DFT results

Stillinger-Weber (force field) predicts that a sheet of W2MoS6 (-1% biaxial strain in its plane) has a strain energy of 2.673 meV per atom and a mean in-plane 2D stress (positive = tensile) of -1.558 N/m.
DFT (PBE) gives CoPtSi2 [P21] (under biaxial strain of -2% in the (001) plane) a calculated bandgap energy of 0.00 eV.